Task: estimate the RPBE//r2SCAN+rVV10 result for the reaction O(surface) + H2S(g) → S(surface) + H2O(g) on rearranged form of bare monoclinic ZrO2(001), after replacing 8.4 O per nm² by S (1.07 nm² surface cell) (remark: not checked against measurements; a rebuilt layer, which a real surface needn't reach).
Answer: mean reaction energy (from zero up to this coverage) 0.39 eV and mean reaction energy (from 5.6 per nm² up to this coverage) 0.88 eV

Q: What does r2SCAN+rVV10 give for antipolar orthorhombic (Pbca) Hf0.5Zr0.5O2 with N on 3.12% of the anion sites and F on 3.12% of the anion sites (fully relaxed, single Hf16Zr16O60N2F2 SQS)?
A: The mean Bader charge of Hf is 2.72 e, the mean Bader charge of Zr is 2.68 e, the mean Bader charge of O is -1.36 e, the mean Bader charge of N is -1.70 e and the mean Bader charge of F is -0.82 e.

Task: estimate the harmonic transition-state theory on RPBE//rev-vdW-DF2 result for the reaction SiI3OCH(CH3)2* → CH3CH(CH3)O* + SiI3* on Si/Ti-terminated C54-TiSi2(131) (axes a < b < c) (remark: an adsorbate has partly split; it probably has a faster way to split).
Answer: log10 of the forward rate constant in s⁻¹ (200 °C) 9.0, log10 of the forward rate constant in s⁻¹ (300 °C) 9.8 and log10 of the forward rate constant in s⁻¹ (400 °C) 10.3

Q: What does r2SCAN-D4/SMD//B3LYP-D4 give for the reaction of the NH2O⁻ anion with GeH(OH)2–SiH3 (model compound for SiGe) that cleaves the Ge–Si linkage in water (3 additional explicit water molecules, 1 M etchant, associative mechanism) (remark: this method missed its lab check)?
A: The Gibbs energy of the reactant complex relative to the separated reactants (25 °C) is -7.9 kJ/mol, the Gibbs energy of the first transition state relative to the separated reactants (Ge-O forms and H transfer, 25 °C) is 11.5 kJ/mol, the Gibbs energy of the first intermediate relative to the separated reactants (adduct, 25 °C) is 5.4 kJ/mol, the Gibbs energy of the second transition state relative to the separated reactants (Ge-Si breaks, 25 °C) is 84.6 kJ/mol, the Gibbs energy of the second intermediate relative to the separated reactants (with the bond broken and a new group on the center, 25 °C) is 62.6 kJ/mol and the Gibbs energy of the third transition state relative to the separated reactants (H transfer, 25 °C) is 65.9 kJ/mol.